DFT results

With r2SCAN+rVV10//rev-vdW-DF2, we obtain for the CH3C(O)CHC(CH2)O adsorbate on Ru(10-11) (remark: the same calculation in rev-vdW-DF2 missed its lab check) an E_form (ref. CH4(g), H2O(g), H2(g)) of 3.43 eV. With PBEsol on HSE06 geometries, we obtain for a H interstitial defect (H_i) in low quartz (silica) (spin-1/2 center with charge 0 and roughly C2 symmetry) (remark: this charge is never the stable one) a net spin magnetization summed over all H sites of 0.79 electrons, a net spin magnetization summed over all O sites of 0.20 electrons and a net spin magnetization summed over all Si sites of 0.01 electrons. With r2SCAN-D4//ωB97X-D3(BJ), we obtain for the gas-phase ion-pair formation e⁻ + MeN=CH2 → H2CN⁺ (rearranged) + CH3⁻ + e⁻ (parent molecule: N-methylmethanimine) (remark: not checked against measurements) a minimum energy thermochemically required for the reaction at 0 K of 10.55 eV. Calculations on TiO2 in its rutile form ((110) film clamped to the lattice of WO2, space group Imma, the ideal rutile cell's axes a ≤ b) with r2SCAN+rVV10 (remark: not checked against measurements) yield a lattice parameter a of 4.763 angstrom, a lattice constant b of 4.763 angstrom, a unit-cell edge length c of 2.772 angstrom, a cell volume per formula unit of 31.39 Å3 and a largest deviation of α, β or γ from 90° of 3.0 degrees.